Computed values

formula	symmetry	functional	result
Ni5Zn	Pmmn, no. 59	r²SCAN	mean Bader basin volume (Ni) 10.9 Å³; mean Bader basin volume (Zn) 10.4 Å³
ZrNbGe	I4/mmm, no. 139	r²SCAN	reflectance (450 nm) 51 %; reflectance (550 nm) 56 %; reflectance (633 nm) 57 %; reflectance (650 nm) 56 %
HfCu6Al6	Immm, no. 71	r²SCAN	volume 13.7 Å³ per atom
C7H6S5	P-1, no. 2	r2SCAN+rVV10	bulk modulus 11 GPa